A 2D slab of orthorhombic silicon diarsenide (1-layer) was studied in HSE06+D3, where its calculated lowest direct band-gap energy E_dir equals 2.105 eV.
Within GGA-PBEsol, monoclinic barium bismuthate in C2/m, #12 is found to have an E_f of -1.89 eV per atom.
Within HSE, the (110) surface of HfIrSn in F-43m, #216 (t_film = 11.1 Å) (remark: doubtful: it includes the strain energy of another functional's geometry) is found to have a surface energy per unit area of 1.63 J m⁻².
A P_Se center in Hf6PtSe2 in P31m, #157 (1/12 substitution) was studied in HSE, where its electronic density of states near the Fermi level (within about 0.4 eV) equals 0.417 states/eV per atom.
NiAlS2 in I-42d, #122 was studied in PBEsol+DMFT, where its max. long-lived d moment (PM state) equals 0.905 μ_B and its largest unscreened (instantaneous) d-shell local moment equals 1.038 μ_B.
The (11-20) surface of ZnAlPS in R3m, #160 (t_film = 17.2 Å) was studied in r2SCAN+D3(BJ)-ATM, where its EA equals 3.82 eV.
Within optB88-vdW, a V_Sn[0] center (site 1 of 2) in TaTi2Sn2Se10 in P3m1, #156 (supercell size: 45 atoms, reference: pure elements) (remark: doubtful: it includes the strain energy of another functional's geometry) is found to have a formation energy E_f of 2.83 eV.
Within HSE, a (111) slab of SrTl3 (approximately 8 Å thick, with La on the outermost Sr sites) is found to have a calculated E_gap of 0.00 eV.